DFT results

Crystal, Case, Functional, Remark, Segregation energy from a substitutional site in bulk Au (negative if bound) (most stable site) [eV]
Al at the Σ11 (113)[1-10] symmetric tilt grain boundary of fcc Au, one solute per 0.71 nm² of boundary area, RPBE, the same calculation in r2SCAN missed its lab check, -0.12